Computed values

PBEsol+DMFT predicts that rhombohedral Fe1 Zn3 Zr2 (space group R-3m) has a largest lasting moment of a d shell in the paramagnet of 0.831 μB, a largest instantaneous moment of a d shell of 1.982 μB and a mass enhancement of the quasiparticles of 1.355.

PET-MAD-S 1.6 (machine-learned potential) predicts that Bi2O2Te (space group I4/mmm) (+2% uniaxial strain along [001]) has an energy relative to the unstrained cell of 2.097 meV/atom and a uniaxial stress, positive in tension of 1.649 GPa.

DFT (PBEsol) predicts that cubic Hf1 Ir1 Li1 Sn1 (space group F-43m) has a static dielectric constant of 25.9.

BLYP+U predicts that Cu2Ga2STe3 (space group C2) has a volume of 27.8 Å³/atom.

r2SCAN meta-GGA predicts that cubic Co2 Ge1 Mn1 (space group Fm-3m) (-4.5% isotropic strain within the (001) plane) has a lowest optical phonon at the zone centre (negative if imaginary) of 218.8 cm⁻¹.

DFT (PBEsol) gives Nb2Ge3 (space group I4/mmm) a lowest optical phonon at the zone centre (negative if imaginary) of 106.9 cm⁻¹, a resistivity from phonons at 300 K (in the basal plane) of 71.37 μΩ cm, a resistivity from phonons at 300 K (along c) of 28.69 μΩ cm, an electron-phonon coupling constant λ of 0.633 and an electrons' mean free path at 300 K of 4.010 nm.

PET-OMat-S+D3(BJ) (machine-learned potential) gives SbTeI (space group P3m1) a highest zone-centre vibration of the computed cell of 181.5 cm⁻¹.

r2SCAN meta-GGA predicts that orthorhombic C1 Sn7 (space group Pmm2) (uniaxial strain ∥ [001]: -0.75%) has a longest distance from C to its first shell of neighbours of 2.425 Å and a mean transverse strain of 0.262 %.